At the r2SCAN+rVV10 level, ordered Na0.5Li0.5GeN [P6_3/mmc] shows an enthalpy of formation of -0.31 eV per atom. At the G0W0 with spin-orbit coupling level, Al2InAs3 [Pmn2_1] shows a theoretical VBM–CBM gap of 1.23 eV. According to DFT-r2SCAN, UNi4As2 [P42/mnm] has a magnetic moment per atom of 0.00 μB per atom. At the DFT-r2SCAN level, Y8Ru3Pt21 [Fm-3m] shows an atomic volume of 17.1 Å³ per atom.